HISS run on H interstitial in an amorphous In-Zn mixed oxide (In:Zn = 2:1 by moles of metal), Fermi level at the conduction band minimum, against ½H2 (remark: a learned potential made the glass; the activation energy is too high, to judge by measurements) finished: std. dev. over samples of the combined lowest formation energy and long-range migration barrier, charge +1 = 0.10 eV